Computed values

- amorphous Ga-Zn oxide (Ga:Zn = 1:5), O atom (bonded to 4 Zn at 1.95 to 2.09 Å), defect-free, quenched sample 2: LAK on r2SCAN geometries (remark: such values missed their lab check; a learned potential made the glass; the sign means little, as η is near 1) ¹⁷O quadrupolar coupling constant C_Q -1.89 MHz
- a-InGaZnO4 obtained at a quenching rate of 270 K ps⁻¹, O atom (bonded to 2 In and 1 Ga; 2.64 Å from the defect) at interstitial H (charge +1; as a hydroxyl; nearest metals Zn at 2.6 Å, Zn at 2.6 Å, Zn at 2.7 Å, In at 2.9 Å and Ga at 3.1 Å): r²SCAN (remark: such values missed their lab check; a learned potential made the glass) ¹⁷O quadrupolar coupling constant C_Q 5.03 MHz, electric field gradient asymmetry parameter 0.80